Simulation summary

When Y3Cu4Ge4 (Immm) is calculated with r²SCAN, the formation energy is -0.69 eV per atom.
When HfCs2O3 (Cmc21) is calculated with r²SCAN, the formation energy is -2.62 eV per atom.
When monoclinic HfO2 (P21/c) is calculated with r²SCAN, the formation energy is -3.80 eV per atom. As measured, it has a formation enthalpy of -1113 kJ/mol (monoclinic, 298 K).
When Lu6MnIn5O18 (Cm) is calculated with r²SCANh, the formation energy is -2.87 eV per atom.